DFT results

crystal	symmetry	method	volume [Å³ per atom]
cubic Ca<sub>3</sub>MgO	Pm-3m	r²SCAN	24